Computed values

PbCdSe₂ [Pmc2₁, orthorhombic] | DFT-PBEsol | V/N 31.7 Å3/atom
Pd₄AuSn [C2, monoclinic] | DFT-r2SCAN | density 12.73 g cm⁻³ | average distance from each atom to its closest neighbor 2.792 angstrom | unit cell dimension a 8.427 angstrom | lattice constant b 4.862 angstrom | c-axis length 5.599 angstrom | conventional unit cell angle β 122.5 degrees
ordered Hf₀.₅Ti₂.₅MoGa₂ [C2/m, monoclinic], +1.6% (001) biaxial strain | DFT-r2SCAN (remark: without LO-TO splitting) | highest Γ-point phonon frequency 293 cm^-1
GaAl4AsSb4 [R3m], -3% biaxial strain in the (0001) plane | DFT-PBEsol | V/N 26.7 Å3/atom
CdGa₂PbAs₄ [I-42m, tetragonal] | DFT-PBEsol | Voigt–Reuss–Hill shear modulus 27.75 GPa | Young's modulus (Voigt–Reuss–Hill average) 71.73 GPa | stiffness matrix element C11 81.29 GPa | stiffness matrix element C12 45.83 GPa | stiffness matrix element C13 44.90 GPa | stiffness matrix element C33 84.01 GPa
V₅Pd [Cmmm, orthorhombic] | DFT-r2SCAN | V/N 13.4 Å3/atom
ordered Mg₀.₅Cd₀.₅O [R3m, rhombohedral] | r²SCAN+D3(BJ) (remark: without LO-TO splitting) | highest Γ-point phonon frequency 578 cm^-1
AlGa₃TiO₈ [Cm, monoclinic] | DFT-HSE06 | calculated E_gap 4.27 eV
AgGaS2 [R-3m] | DFT-r2SCAN | static dielectric constant κ 12.3; vs experiment: AgGaS2 (chalcopyrite, I-42d): static permittivity 8.37
ordered Zr₀.₅Ti₀.₅MoN [Pm, monoclinic] | PET-OMat-S (machine-learned potential) | formation energy per atom -0.87 eV atom⁻¹
ordered TiMo₀.₅W₀.₅STe₃ [Cm, monoclinic] | rVV10 | V/N 25.4 Å3/atom
ordered CaAuAs₀.₂₅P₀.₇₅ [Fmm2, orthorhombic] | AM05 | V/N 21.0 Å3/atom
KNaTeBr₆ [P312, trigonal] | DFT-PBEsol | calculated E_gap 2.62 eV
KCaI₂Br [P1, triclinic] | DFT-HSE06 | calculated E_gap 5.13 eV
WReSSe₃ [Pmn2₁, orthorhombic] | DFT (LDA) | density of states within about 0.4 eV of the Fermi energy 0.377 states/eV per atom
Al₂ZnGeO₆ [R3, rhombohedral] | DFT-PBEsol | formation energy per atom -2.36 eV atom⁻¹